Computed values

formula, case, functional, total spin population on the O atoms [electrons], total spin population on the P atoms [electrons], total spin population on the Si atoms [electrons]
low quartz (silicon(IV) oxide), "P_Si-V_O pair, q = 0, S = 1/2, approximately C1 symmetry", PBEsol on HSE06 geometries, 0.30, 0.29, 0.41